DFT results

We ran DFT-PBEsol on Y4Eu4Ba (space group I4/mmm) and found that its frequency of the lowest Γ-point optical mode (negative values denote imaginary frequencies) is 60.70 1/cm.
When Hf3ZrSe8 (space group R-3m) is calculated with DFT (LDA), the median optical transition energy E_med is 2.332 eV.